{"formula": "Co3TeO5", "sg": "P-1", "xc": "r²SCAN+U+rVV10", "maximum local moment m_max [μ_B]": 2.57, "saturation magnetic polarisation Js [T]": 0.00, "energy of the lowest non-ferromagnetic order relative to the ferromagnetic state [meV per magnetic atom]": -33}
{"formula": "MoMn2C", "sg": "C2/c", "xc": "r2SCAN", "maximum local moment m_max [μ_B]": 2.76, "saturation magnetic polarisation Js [T]": 0.00, "modulus of the electron spin polarization P(EF) [%]": 0.00, "energy of the lowest non-ferromagnetic order relative to the ferromagnetic state [meV per magnetic atom]": -81.9}
{"formula": "AuCrF7", "sg": "P-1", "xc": "r²SCAN+U+rVV10", "maximum local moment m_max [μ_B]": 1.55, "saturation magnetic polarisation Js [T]": 0.00, "energy of the lowest non-ferromagnetic order relative to the ferromagnetic state [meV per magnetic atom]": -3}
{"formula": "Y4AgGa3", "sg": "C2/m", "xc": "r2SCAN", "remark": "the magnetic order is undecided", "maximum local moment m_max [μ_B]": 0.05, "saturation magnetic polarisation Js [T]": 0.03, "modulus of the electron spin polarization P(EF) [%]": 43}
{"formula": "BaCoPtO4", "sg": "Pmmn", "xc": "r²SCAN+U", "maximum local moment m_max [μ_B]": 2.60, "saturation magnetic polarisation Js [T]": 0.00, "energy of the lowest non-ferromagnetic order relative to the ferromagnetic state [meV per magnetic atom]": -1}
{"formula": "Cu3MoO6", "sg": "P21/c", "xc": "r2SCAN", "maximum local moment m_max [μ_B]": 0.62, "saturation magnetic polarisation Js [T]": 0.09, "energy of the lowest non-ferromagnetic order relative to the ferromagnetic state [meV per magnetic atom]": -60}
{"formula": "Fe3Pd2Pt", "sg": "P4/mmm", "xc": "r2SCAN", "maximum local moment m_max [μ_B]": 3.27, "saturation magnetic polarisation Js [T]": 1.48, "modulus of the electron spin polarization P(EF) [%]": 58, "energy of the lowest non-ferromagnetic order relative to the ferromagnetic state [meV per magnetic atom]": 49}
{"formula": "Cu2RuO6", "sg": "Pbcn", "xc": "r2SCAN", "maximum local moment m_max [μ_B]": 0.81, "saturation magnetic polarisation Js [T]": 0.00, "modulus of the electron spin polarization P(EF) [%]": 0.00}
{"formula": "NaBaFe3O6", "sg": "Ia-3", "xc": "r²SCAN+U", "maximum local moment m_max [μ_B]": 3.73, "saturation magnetic polarisation Js [T]": 0.00, "energy of the lowest non-ferromagnetic order relative to the ferromagnetic state [meV per magnetic atom]": -211}
{"formula": "Co4Sn5", "sg": "Fmmm", "xc": "r2SCAN", "maximum local moment m_max [μ_B]": 1.21, "saturation magnetic polarisation Js [T]": 0.00, "modulus of the electron spin polarization P(EF) [%]": 0.00, "energy of the lowest non-ferromagnetic order relative to the ferromagnetic state [meV per magnetic atom]": -27}
{"formula": "MoCu6", "sg": "R-3", "xc": "r2SCAN", "maximum local moment m_max [μ_B]": 0.40, "saturation magnetic polarisation Js [T]": 0.08, "modulus of the electron spin polarization P(EF) [%]": 20, "energy of the lowest non-ferromagnetic order relative to the ferromagnetic state [meV per magnetic atom]": 8}
{"formula": "Ni7Fe10O24", "sg": "P3m1", "xc": "r2SCAN", "remark": "the magnetic order is undecided", "maximum local moment m_max [μ_B]": 3.84, "saturation magnetic polarisation Js [T]": 0.27, "modulus of the electron spin polarization P(EF) [%]": 100, "energy of the lowest non-ferromagnetic order relative to the ferromagnetic state [meV per magnetic atom]": -233}